HSE06 predicts that an O vacancy near the interface of HfO2/SiO2 on Si(001) (model 2) (1.0 Å into the amorphous SiO2 from interface 3, the second interface of SiO2 with HfO2, at a site bonded to 2 Si) (remark: one site in one model; shallow levels aren't counted) has a stable defect charge state q from VBM to CBM of Si of 0.00 e. HISS gives a regular Si atom (as a self-trapping site) near the interface of SiO2 on Si(001) (model 3) (3.4 Å into the amorphous SiO2 from interface 2, at a site bonded to 4 O) (remark: one site in one model; shallow levels aren't counted) a stable defect charge state q from VBM to CBM of Si of 0.00 e.